First-principles data

Cl substituting for Co at the Σ3 (112)[1-10] symmetric tilt grain boundary in fluorite CoSi2, 0.96 solute atoms per nm² by DFT (r2SCAN) (remark: not checked against measurements) → E_seg at the most stable site vs. the same site type in bulk CoSi2 (negative if bound) -0.53 eV